Calculations on the reaction CH2C(O)CCHCHC* + O* → CHC(O)CCHCHC* + OH* on the Pt(111) surface with rev-vdW-DF2 (remark: this method missed its lab check) yield an activation barrier from the separately adsorbed reactants of 1.25 eV.

With rev-vdW-DF2, we obtain for the reaction Ir(cod)(Cp)* + O* → Ir(cyclo[CCHCHCHCH])(cod)* + OH* on Ir(100) (cod: 1,5-cyclooctadiene) (remark: this method missed its lab check; a lower minimum lies just before the saddle) an activation barrier from the separately adsorbed reactants of 0.41 eV.

Calculations on the reaction Ni(Me-amd)2* + H* → Ni(Me-amd)* + HMe-amd* on Al-terminated NiAl(100) (HMe-amd: N,N'-dimethylacetamidine, Me-amd: N,N'-dimethylacetamidinate) with optB88-vdW//rev-vdW-DF2 (remark: the same calculation in rev-vdW-DF2 missed its lab check; a lower path, on which other bonds change too, may exist; the barrier may be far too high, as the path may not begin at the reactant's lowest pose) yield an activation barrier from the separately adsorbed reactants of 1.66 eV.

Calculations on the reaction Sc(Me-amd)Cp2* + H* → ScCp2* + HMe-amd* on Al/Sc-terminated Al3Sc(111) precovered with 6.9 H per nm² (2.03 nm² cell, HMe-amd: N,N'-dimethylacetamidine, Me-amd: N,N'-dimethylacetamidinate) with RPBE//rev-vdW-DF2 (remark: the layer rearranges into a higher form than its reference, and a lower one may exist; the search may have missed a lower arrangement of the layer; only an estimate, as no saddle converged) yield an activation barrier from the separately adsorbed reactants of 2.43 eV.

Calculations on the surface step MoF6* + Si* → MoF5* + SiF* on the Si-terminated Mo3Si(110) surface carrying 8.9 preadsorbed Si per nm² (1.35 nm² cell) with RPBE//rev-vdW-DF2 (remark: the barrier may be far too high, as the path may not begin at the reactant's lowest pose; the barrier may be too low, as DFT didn't follow the whole path; DFT didn't follow the whole path) yield an activation barrier from the separately adsorbed reactants of 1.35 eV.

Calculations on the surface step NbF5* + Si* → NbF4* + SiF* on the Si-terminated NbSi2(10-12) surface carrying 13.7 preadsorbed Si per nm² (1.53 nm² cell) with r²SCAN+rVV10//rev-vdW-DF2 (remark: the same calculation in rev-vdW-DF2 missed its lab check on clean surfaces' barriers; a ligand has nearly left the adsorbed molecule; the surface itself rearranges; the layer has a lower arrangement that the search missed) yield an activation barrier from the separately adsorbed reactants of 0.81 eV.

Calculations on the reaction Ta(NH)I3* + H* → Ta(NH)I2* + HI* on N-terminated ε-TaN(10-11) with optB88-vdW//rev-vdW-DF2 (remark: the same calculation in rev-vdW-DF2 missed its lab check; a pose with a barely broken bond is lower; the barrier may be far too high, as the path may not begin at the reactant's lowest pose) yield an activation barrier from the separately adsorbed reactants of 2.59 eV.

With optB88-vdW//rev-vdW-DF2, we obtain for Zr(C2H5)Cl3_ads + H_ads → ZrCl3_ads + C2H6_ads on the Al-terminated D023-ZrAl3(110) surface (remark: the same calculation in rev-vdW-DF2 missed its lab check; the saddle is only one stage's, and another may be higher; DFT didn't follow the whole path) an activation barrier from the separately adsorbed reactants of 0.81 eV.

Calculations on the reaction Ru(cymene)(chd)* + O* → Ru(cyclo[C(CH(CH2)(CH3))CHCHC(CH3)CHCH])(chd)* + OH* on Ru(10-15) precovered with 5.9 O per nm² (1.69 nm² cell, chd: 1,3-cyclohexadiene, cymene: p-cymene) with optB88-vdW//rev-vdW-DF2 (remark: the same calculation in rev-vdW-DF2 missed its lab check on clean surfaces' barriers; the layer rearranges into a higher form than its reference, and a lower one may exist; an adsorbate's ring lies on the surface, and has nearly left its metal; an adsorbed state may be short-lived; it may split as it lands; the barrier may be far too high, as the path may not begin at the reactant's lowest pose; the search may have missed a lower arrangement of the layer) yield an activation barrier from the separately adsorbed reactants of 1.72 eV.

Calculations on the reaction Al(C2H5)2* + CuI* → Al(C2H5)2I* + Cu* on Al/Cu-terminated θ-CuAl2(101) with RPBE//rev-vdW-DF2 yield an activation barrier from the separately adsorbed reactants of 0.20 eV.

With r²SCAN+rVV10//rev-vdW-DF2, we obtain for the reaction MoCp2Cl2* + BH2* → MoCp2Cl* + BH2Cl* on Mo(110) (remark: the same calculation in rev-vdW-DF2 missed its lab check; further bonds break past the saddle) an activation barrier from the separately adsorbed reactants of 1.11 eV.

With rev-vdW-DF2, we obtain for the reaction Co(Me-amd)2* + O* → Co(Me-amd)* + CH3NC(CH3)(O)NCH3* on Co(0001) (Me-amd: N,N'-dimethylacetamidinate) (remark: this method missed its lab check; the saddle has no imaginary mode on a rigid slab; the barrier may be too low, as DFT didn't follow the whole path; DFT didn't follow the whole path) an activation barrier from the separately adsorbed reactants of 2.21 eV.

With r²SCAN+rVV10//rev-vdW-DF2, we obtain for the reaction HfCl4* + SiH3* → HfCl3* + SiH3Cl* on Si-terminated HfSi(210) (axes b < c < a) (remark: the same calculation in rev-vdW-DF2 missed its lab check) an activation barrier from the separately adsorbed reactants of 1.01 eV.

With r²SCAN+rVV10//rev-vdW-DF2, we obtain for the reaction Rh(C2H4)2(acac)* + O* → Rh(C2H4)2* + CH3C(O)2CHC(CH3)O* on Rh(111) precovered with 7.6 O per nm² (1.57 nm² cell, acac: acetylacetonate) (remark: the same calculation in rev-vdW-DF2 missed its lab check on clean surfaces' barriers; the layer has a lower arrangement that the search missed; the barrier may be too high, as the path starts above the reactants' lowest state; the layer rearranges into a higher form than its reference, and a lower one may exist; the search may have missed a lower arrangement of the layer; the barrier may be too low, as DFT didn't follow the whole path; DFT didn't follow the whole path; the slab's lower magnetic state isn't used) an activation barrier from the separately adsorbed reactants of 1.54 eV.

Calculations on the reaction MoCl4* + H* → MoCl3* + HCl* on Si-terminated Mo5Si3(110) with RPBE//rev-vdW-DF2 (remark: a bond is so stretched that an adsorbate may be little more than its pieces; the barrier may be far too high, as the path may not begin at the reactant's lowest pose; the path may not begin at the reactant's pose; only an estimate, as no saddle converged; further bonds break past the saddle) yield an activation barrier from the separately adsorbed reactants of 2.22 eV.

With rev-vdW-DF2, we obtain for *Si2H6 + *Cl → *SiH3SiH2 + *HCl on NiSi(010) (Ni/Si-terminated, cell axes b < a < c) (remark: this method missed its lab check; an adsorbate has partly split; the barrier may be far too high, as the path may not begin at the reactant's lowest pose) an activation barrier from the separately adsorbed reactants of 1.29 eV.

With r²SCAN+rVV10//rev-vdW-DF2, we obtain for the reaction HfBr2* + H* → HfBr* + HBr* on Hf/N-terminated HfN(100) (remark: the same calculation in rev-vdW-DF2 missed its lab check; a lower path, on which other bonds change too, may exist; freeing the products takes more than this barrier; a reactant or product has no intact minimum) an activation barrier from the separately adsorbed reactants of 3.77 eV.

With rev-vdW-DF2, we obtain for the reaction TiF4* + H* → TiF3* + HF* on Si/Ti-terminated Ti5Si3(0001) (remark: this method missed its lab check; the program warned about an electronic state) an activation barrier from the separately adsorbed reactants of 2.83 eV.

With r²SCAN+rVV10//rev-vdW-DF2, we obtain for the reaction Al(CH3CH(CH2)CH3)3Cl* + Ni(tmeda)Cl* → Ni(CH3CH(CH2)CH3)(tmeda)Cl* + Al(CH3CH(CH2)CH3)2Cl* on Al-terminated Ni2Al3(10-11) (tmeda: tetramethylethylenediamine) (remark: the same calculation in rev-vdW-DF2 missed its lab check; only an estimate, as no saddle converged; further bonds break past the saddle) an activation barrier from the separately adsorbed reactants of 2.57 eV.

Calculations on the reaction MoF5* + SiI3* → MoF4* + SiFI3* on Mo/Si-terminated tetragonal MoSi2(110) with RPBE//rev-vdW-DF2 (remark: only an estimate, as no saddle converged; further bonds break past the saddle) yield an activation barrier from the separately adsorbed reactants of 0.96 eV.

With RPBE//rev-vdW-DF2, we obtain for the reaction Cu(hfac)2* + H* → Cu(hfac)* + Hhfac* on Al/Cu-terminated η2-CuAl(001) (axes b < c < a) (Hhfac: hexafluoroacetylacetone (enol), hfac: hexafluoroacetylacetonate) an activation barrier from the separately adsorbed reactants of 1.49 eV.

With RPBE//rev-vdW-DF2, we obtain for the reaction Ti(N(CH3)2)4* + H* → Ti(N(CH3)2)3* + HN(CH3)2* on Si/Ti-terminated C54-TiSi2(131) (axes a < b < c) (remark: only an estimate, as no saddle converged) an activation barrier from the separately adsorbed reactants of 0.42 eV.

With optB88-vdW//rev-vdW-DF2, we obtain for the reaction Ta(CH3)3Cl2* + H* → Ta(CH3)2Cl2* + CH4* on Si-terminated TaSi2(10-12) precovered with 13.8 H per nm² (1.53 nm² cell) (remark: the same calculation in rev-vdW-DF2 missed its lab check on clean surfaces' barriers; the surface itself rearranges; the layer rearranges into a higher form than its reference, and a lower one may exist) an activation barrier from the separately adsorbed reactants of 1.42 eV.

With rev-vdW-DF2, we obtain for the reaction H2O* + O* → 2 OH* on Al/Rh-terminated RhAl(110) precovered with 6.9 Al(CH3) per nm² (1.01 nm² cell) (remark: this method missed its lab check on clean surfaces' barriers; an adsorbed state may be short-lived; the surface itself rearranges; the layer rearranges into a higher form than its reference, and a lower one may exist) an activation barrier from the separately adsorbed reactants of 0.63 eV.

With r²SCAN+rVV10//rev-vdW-DF2, we obtain for SiN(CH3)2* + H* → HN(CH3)2* + Si* on CoSi2 (110), mixed Co–Si terminated surface (remark: the same calculation in rev-vdW-DF2 missed its lab check; the saddle is only one stage's, and another may be higher; DFT didn't follow the whole path) an activation barrier from the separately adsorbed reactants of 1.54 eV.

Calculations on the reaction ZrCp2Cl2* + SiI3* → ZrCp2Cl* + SiClI3* on Si-terminated ZrSi2(021) (axes c < a < b) with RPBE//rev-vdW-DF2 (remark: close to its periodic image, so may depend on the cell's size; only an estimate, as no saddle converged; the top lies below the separated reactants or products) yield an activation barrier from the separately adsorbed reactants of 0.81 eV.